DFT results

r2SCAN with HSE06 band edges gives substitutional Mg on the La site in LaZnSbO (P4/nmm, No. 129) (in the growth that favours it most) a defect formation energy at the valence band maximum (q = 0) of 1.49 eV and a defect formation energy at the valence band maximum (q = -1) of 1.50 eV. r2SCAN with HSE06 band edges predicts that a vacant Cd site in Ag2CdO4 (I4_1/a, No. 88) (in equilibrium with the phases into which the crystal would decompose) (remark: further charges may be stable) has a defect formation energy at the valence band maximum (q = +2) of 3.48 eV, a defect formation energy at the valence band maximum (q = 0) of 4.84 eV and a defect formation energy at the valence band maximum (q = -2) of 6.91 eV. r2SCAN with HSE06 band edges gives a H interstitial defect in B6P (R-3m, No. 166) (in the growth that favours it most) a defect formation energy at the valence band maximum (q = +1) of 0.40 eV, a defect formation energy at the valence band maximum (q = 0) of 3.15 eV and a defect formation energy at the valence band maximum (q = -1) of 5.12 eV. r2SCAN+rVV10 with HSE06 band edges predicts that a H interstitial defect in Mg2Cd2Te3Se (C2, No. 5) (in the growth that favours it most) has a defect formation energy at the valence band maximum (q = +1) of 0.68 eV and a defect formation energy at the valence band maximum (q = -1) of 3.23 eV. r2SCAN with HSE06 band edges predicts that Sn on Ge's site in SnGe3O8 (Immm) (site 4f at 0.25 0.5 0, in the growth that favours it most) has a defect formation energy at the valence band maximum (q = 0) of 0.34 eV. r2SCAN+rVV10 with HSE06 band edges predicts that antisite Cd on the Mg sublattice in Mg2CdSe3 (Cc, No. 9) (site 4a at 0 0.08 0, in the growth that favours it most) has a defect formation energy at the valence band maximum (q = +2) of 0.37 eV and a defect formation energy at the valence band maximum (q = 0) of -0.01 eV. r2SCAN with HSE06 band edges predicts that antisite Bi on the Ca sublattice in Ca2AgBiS4 (Fmm2, No. 42) (in the growth that favours it most) has a defect formation energy at the valence band maximum (q = +1) of -0.60 eV, a defect formation energy at the valence band maximum (q = 0) of 0.71 eV and a defect formation energy at the valence band maximum (q = -1) of 2.59 eV. r2SCAN with HSE06 band edges predicts that a vacant Ca site in monoclinic CaGa2O4 (site 4e at -0.0 0.21 0.13, in the growth that favours it most) has a defect formation energy at the valence band maximum (q = +2) of 2.87 eV, a defect formation energy at the valence band maximum (q = 0) of 5.27 eV, a defect formation energy at the valence band maximum (q = -1) of 5.81 eV and a defect formation energy at the valence band maximum (q = -2) of 7.86 eV.